Calculated properties

BaCu2SnTe2Se2 (P3121, trigonal) / r2SCAN+rVV10 / G: 21 GPa / E: 54 GPa